Computed values

formula	space group	theory	electronic density of states near the Fermi level (within about 0.2 eV) [states/eV per atom]	mean Fermi speed [10⁵ m/s]
NbOs3	Pm-3m, #221	TM	1.042	4.923